C at the bcc Mo Σ13 (510)[001] symmetric tilt boundary, one solute atom per 0.76 nm² by PBEsol (remark: only its sign in r2SCAN was checked against measurements) -> Rice-Wang change in the work of separation per solute atom (negative if embrittling) (solute left where the cleavage finds it) 0.04 eV